Simulation summary

Calculations on tetragonal (P42/nmc) HfO2 with Y on 6.25% of the cation sites and compensating vacancies on 1.56% of the O sites (clamped to the polar phase's (111) plane at +1% biaxial strain, in its own lowest orientation, one quasi-random Hf30Y2O63 cell) with r2SCAN+rVV10 (remark: not checked against measurements; the tetragonal cell is distorted, and is tetragonal only on average) yield a smallest pseudocubic lattice constant of 5.082 Å, a middle pseudocubic lattice parameter of 5.091 Å and a longest pseudocubic axis of 5.180 Å.

Calculations on monoclinic Hf0.5Zr0.5O2, space group P21/c, doped with manganese (6.25% of cation sites) and containing 3.12% compensating oxygen vacancies (no applied stress, one SQS realization with cell contents Hf15Zr15Mn2O62) with LDA (remark: not checked against measurements) yield a smallest pseudocubic lattice constant of 5.076 Å, a middle pseudocubic lattice parameter of 5.146 Å and a longest pseudocubic axis of 5.234 Å.